Simulation summary

| formula | symmetry | system | functional | remark | result |
|---|---|---|---|---|---|
| indium gallium oxide (amorphous, 2 In per 1 Ga) | - | In atom (bonded to 6 O; 3.44 Å from the defect) at interstitial H (charge +1; as a hydroxyl; nearest metals In at 2.4 Å, In at 2.4 Å, In at 3.0 Å, Ga at 3.1 Å and Ga at 3.1 Å) | LAK on r2SCAN geometries | such values missed their lab check, which had only other elements; a learned potential made the glass | nuclear quadrupole interaction constant C_Q(¹¹⁵In) 145 MHz |
| monoclinic HfO2 | P21/c | In on Hf's site next to interstitial Cu, charge +2, atom: O with 1 Cu at 1.82 Å, 2 Hf at 2.15 to 2.22 Å and 1 In at 2.27 Å, 1.8 Å from the defect | r2SCAN ΔSCF | such values missed their lab check | initial-state O 1s binding-energy shift with respect to the corresponding site in the pristine crystal 1.67 eV |
| 4H-SiC | P63mc | C on Si's site next to Mg on Si's site, on the hexagonal site of Si and the quasi-cubic site of Si, net spin 3 μB at charge +1 and 2 μB at charge 0 | HISS | the spin is unsure; such values missed their lab check | full width at half maximum of the emission band at 0 K for electron capture at charge +1 0.42 eV |
| clean Cu2O(111) | - | band of the Hf-Cl stretch of Cl bonded to Hf (mixed with the Cu-O stretch of O bonded to three Cu and Hf; one mode per cell) at the reacting site after the step HfCl4 → HfCl3* + Cl*, lateral cell size 1.2 nm² | PBEsol | not checked against measurements; another termination may be more stable; the product may have lower forms; less sure, as it couples to atoms that were held | integrated IR absorption intensity per cell, polarised along the surface normal 47 km/mol |
| adsorbate-free Co(0001) | - | C atom (bonded to 3 H and C; one of 3 alike) of intact adsorbed NEt3, adsorption density 1.19 nm⁻² | r2SCAN on r2SCAN+rVV10 geometries | the hole is probably overscreened in this small cell | Bader charge of C with the core hole (hole charge included) -1.12 e; adsorbate's uptake of Bader electrons in response to core ionisation (overstates the charge transfer) 0.38 |
| molybdenum | Im-3m | (100) cleavage through a layer of substitutional Mg on Mo sites, Mg areal density 2.52 nm⁻², i.e. 1 per 4 in-plane primitive cells, uncharged cell, interlayer spacing 1.58 Å at the cut | RPBE on rescaled r2SCAN geometries | not checked against measurements; may be of another magnetic state | change in rigid work of separation per Mg atom relative to the pure crystal -2.12 eV; ideal cleavage strength (rigid separation, estimated at the opening where the r2SCAN stress peaks) 33.1 GPa; relative change in peak traction compared with the pure crystal, estimated at the r2SCAN peak opening -10.9 % |
| amorphous Ga-Zn oxide (Ga:Zn = 1:5) | - | random O atom, defect-free | r2SCAN with half a core hole | such values missed their lab check; a learned potential made the glass | mean O K-edge absorption threshold energy over the 22 sites coordinated to 1 Ga and 3 Zn (defined at 0.25 Mb, 1 eV broadening, energy axis calibrated on the measured ZnO peak) 532.34 eV; O K-edge XAS onset energy averaged over the 24 sites coordinated by 4 Zn (at a cross section of 0.25 Mb, broadened by 1 eV, aligned to the experimental ZnO peak) 531.95 eV; normalized first moment of the O K-edge absorption spectrum over 528–548 eV (1 eV broadening, calibrated to the measured ZnO peak, 56-site average) 538.92 eV; min E_centroid across 56 sites for O K-edge XAS (528–548 eV, 1 eV broadening, calibrated on the measured ZnO peak) 538.36 eV; normalized first moment of the O K-edge XAS over 528–548 eV (1 eV broadening, energy axis aligned to the experimental ZnO peak, highest of 56 sites) 539.50 eV; site-to-site variation (1σ) in the O K-edge XAS centroid energy across 56 sites 0.26 eV |
| exit-channel complex of the gas-phase RuF5 + Al(CH3)2Cl → RuClF4 + Al(CH3)2F ligand exchange | - | quartet PES | r2SCAN-D4//ωB97X-D3(BJ) | not checked against measurements | ΔH(298 K) relative to separated reactants -194.5 kJ/mol |
| unsupported 5-cation-layer ZrO2 (111) slab cleaved from the cubic Fm-3m phase | - | double-sided HF adsorption, 1 per side per 45 Å² cell | PBEsol on r2SCAN+rVV10 geometries | not checked against measurements; the film left that phase as it relaxed, and what it became depends on the search; the bare film was held to its symmetry | adsorption energy per HF relative to the bare film (negative if favorable) -2.377 eV |
| bare α-Al2O3(1-102) slab | - | etch step CH2F2(g) → CH2F (on 1 Al and 1 O) + F (on 1 Al) (CH2F2 breaking its C-F bond), periodic slab with a lateral area of 1.22 nm² | RPBE//r2SCAN+rVV10 | not checked against measurements | reactant adsorption energy (negative if bound) -0.01 eV; ΔE_rxn from isolated reactants to product -1.10 eV |
| charge-compensated Al/Gd co-doped polar orthorhombic Hf0.5Zr0.5O2 (Pca2_1) with Al on 3.12% and Gd on 3.12% of cation sites and vacancies on 1.56% of O sites | - | zero stress, single Hf15Zr15AlGdO63 SQS, single domain, axis 1 ∥ long axis, axis 3 ∥ P (fluorite reference) | r2SCAN+rVV10 | - | clamped-ion piezoelectric constant e33 0.58 C/m²; ionic contribution to the piezoelectric coefficient e33 -2.10 C/m²; clamped-ion elastic stiffness constant c33 435 GPa |
| bare Ag(111) substrate | - | ordered monolayer of the thiol C12H23F3S (R-SH → RS* + ½ H2, R = 12,12,12-trifluorododecyl), 1-molecule cell, 3.47 molecules/nm² | rev-vdW-DF2 | this kind of calculation missed its lab check; without the metal adatoms that real thiolates bind; such tilts were far too large | tail-group tilt (from surface normal) 52 degrees |
| diamond cubic silicon | Fd-3m | Sb–S defect pair (SbSi–SSi), most stable geometry for each charge state | r2SCAN | - | relaxation volume in charge state +1 with the Fermi level at the valence band maximum 11.0 Å^3; relaxation volume of the defect with charge +1, electron chemical potential at the CBM 8.2 Å^3; dE_f/dε_∥ ((001) biaxial strain, tension positive, charge state +1, E_F = E_VBM) -84 meV/%; lowest slope of formation energy vs. tensile strain among defect orientations, uniaxial stress along [110], charge +1, Fermi level at the valence band maximum -87 meV/%; max. dE_f/dε over orientations (uniaxial stress ∥ [110], tensile ε > 0, q = +1, E_F = E_VBM) 8 meV/% |
| cation-codoped polar orthorhombic HfO2 containing Y (9.38% of cation sites) and V (9.38% of cation sites) | - | stress-free, Hf26Y3V3O64 SQS supercell, one configuration | HSE06 on r2SCAN+rVV10 geometries | not checked against measurements | theoretical bandgap (counting any defect levels) 3.38 eV |
| bixbyite indium oxide | Ia-3 | substitutional Pd on the In site (PdIn), In site, CN = 6 (O), d_avg = 2.18 Å, M = 0 μB (q = +1), 1 μB (q = 0) | DD-r2SCAN + one-dimensional multiphonon theory with HSE06 coupling | the host also self-traps holes; such values missed their lab check badly, and real capture can be far faster | direct multiphonon hole capture cross-section at room temperature, charge state 0 4.3e-20 cm² |
| indium zinc oxide (amorphous, 2 In per 1 Zn) | - | O atom (bonded to 2 In and 2 Zn; 3.02 Å from the defect) at an O vacancy (charge +2; the missing O was bonded to 3 In; nearest metals In at 2.0 Å, In at 2.3 Å, Zn at 3.3 Å, In at 3.3 Å and In at 3.6 Å) | HSE06 on r2SCAN geometries | such values missed their lab check; a learned potential made the glass; the structure isn't a minimum in HSE06; includes a lasting rearrangement of the glass | oxygen-17 quadrupolar coupling C_Q -2.44 MHz |
| diffusion of the interstitial O along the coincidence interface of RuAl(110) with O-terminated α-quartz SiO2(0001) | - | coincidence-site match of 10:6 surface cells, θ = 0°, SiO2 strain 1.1%, -1% | PBEsol | the same calculation in r2SCAN missed its lab check; an idealized interface; not relaxed in its magnetic state; the interface was relaxed in a higher electronic state | E_seg relative to the same defect in bulk RuAl (negative = bound) -3.15 eV |
| SiH2I2 adsorbed at the bare (110) facet of In0.5Ga0.5As | - | adsorbed without dissociation, 0.69/nm² | rev-vdW-DF2//r2SCAN+rVV10 | the same calculation in r2SCAN+rVV10 missed its lab check; the alloy is an ordered stand-in; at best metastable, as a reacted form is lower in r2SCAN+rVV10 | energy of adsorption, negative when adsorption is favorable -0.72 eV |
| Mo at the coincidence interface of Ir(111) with Si-terminated 3C-SiC(111) | - | substituting on the most compressed Ir site, one solute atom per 0.77 nm², matched at 4:3 surface cells, rotated by 30°, SiC strained by 1.9% and 1.9% | r2SCAN | not checked against measurements; an idealized interface, with no sites tried inside the SiC | impurity segregation energy with respect to the substitutional position in bulk Ir (negative = attractive) -0.04 eV |
| H diffusion into the Si-terminated hexagonal MoSi2(10-11) surface | - | most weakly bound H of a 9.8 atoms/nm² adlayer (7 per cell), others left on the surface, from its most stable surface site to the most stable site up to 2.15 Å deep, no tunneling | r2SCAN+rVV10 + harmonic transition-state theory on rescaled rev-vdW-DF2 geometries and vibrations | not checked against measurements | decadic logarithm of the 200 °C rate coefficient in s⁻¹ -1.5; decadic logarithm of the 300 °C rate coefficient in s⁻¹ 1.0; decadic logarithm of the 400 °C rate coefficient in s⁻¹ 2.8 |
| the second transition state in the aqueous oxidation of the Ge-Ge bond of GeH2(OH)-GeH3 (a cluster model of germanium) by peracetic acid with HF | - | 3 further explicit waters, etchant at 1 mol/L, its parts already together, multistep oxidation; at this point: Ge-O forms, Ge-Ge breaks, O-O breaks and 2 H transfers | B3LYP-D4/C-PCM | - | r(Ge–Ge_leaving) 2.570 angstrom; absolute value of the imaginary frequency 499 cm-1 |
| one Ti atom on free-standing pristine monolayer 1H-MoTe2 | - | - | RPBE on r2SCAN+rVV10 geometries | the same calculation in r2SCAN+rVV10 missed its lab check; at its deepest site the atom has taken the place of one Mo, which it pushed off | E_sheet + E_free atom − E_sheet+atom at the most stable site 3.98 eV |
| AlNTi2 | P63/mmc | MAX phase, (0001)[2-1-10] shear, other stresses relaxed | r2SCAN | not checked against measurements | critical engineering shear strain at the stress peak 15.4 % |
| clean β-Si3N4(0001) slab | - | surface N atom (bonded to 2 Si, and to Ta of the adsorbate; level with the adsorbate-free surface's top heavy atom) beside intact adsorbed Ta(NMe2)5, adsorption density 0.67 nm⁻² | r2SCAN+rVV10 | the surface is metastable, as it has a lower form; at best metastable, as a reacted form is lower | minimum N–Si bond length 1.73 angstrom; maximum bond distance r_max(N–Si) 1.81 angstrom; r(N_surf–Ta_ads) 2.19 angstrom |